Computed values

Experiment gives LuGaO3 (phase not stated) a density of 8.8 g/cm³. HSE gives LuGaO₃ (Cmcm) an a of 3.049 Å, a cell parameter along the b axis of 9.746 Å, a lattice constant c of 7.081 Å, a mass per unit volume of 9.238 g/cc, an avg. NN distance rNN of 2.041 Å and an average distance d_avg from Ga to the 6 nearest atoms of 2.019 Å.
r²SCAN predicts that the Pt_Cu defect in CuSc₂Si₃ (Fmmm) (1 in 6) has a substitutional energy of -1.46 eV.
GGA-PBEsol gives a (110)-oriented RuY₂Ca surface (P4/mmm) (4.8 Å film) an average DOS within approximately ±0.2 eV of the Fermi level of 1.056 states/eV per atom.
DFT-LDA gives the Fe_Zr defect in ZrSe₃ (P2₁/m) (1 in 8) a calculated occupied-unoccupied gap of 0.044 eV.
GGA-PBEsol predicts that the neutral V_P defect in cristobalite-type PNO (I2₁2₁2₁) (48-atom cell) has a calculated largest Eg near the Fermi energy of 1.651 eV and a calculated occupied-unoccupied gap of 0.000 eV.
EAM (force field) gives NiPtCoFe (R3m) a min. optical phonon freq. at Γ (imag. as negative) of 60.03 1/cm.
GGA-PBEsol gives a (100)-oriented IrSrSi surface (P4/nmm) (6.1 Å film) a WF of 3.10 eV.
HSE gives Al₃Ga₅P₅As₃ (Pm) a calculated largest Eg near the Fermi energy of 1.169 eV and a calculated occupied-unoccupied gap of 1.169 eV.